Calculated properties

crystal, system, functional, remark, ω_harm [cm⁻¹]
α-cristobalite SiO₂(101) surface with 4.9 single silanol groups per nm², "band of the O-H stretch of weakly hydrogen-bonded OH bonded to Mg and Si (one mode per cell) at the reacting site after the step Mg-O-H* + HfCl4 → Mg-O-HfCl3* + HCl (earlier: MgCp2 binds at O-H and loses Cp as CpH, then H2O replaces the grafted group's Cp with OH, releasing CpH), 1.6 nm² cell", PBEsol, such values missed their lab check in r2SCAN+rVV10; the product may have lower forms, 3287